Compound; Space group; Case; Theory; Remark; Defect formation energy [eV]
Ca4MgGa3; P4/mmm, no. 123; Vac_Ga⁰ defect (site 3 of 3), 32-site supercell, all Δμ = 0 relative to the elemental phases; TM; doubtful: it includes the strain energy of another functional's geometry; 1.09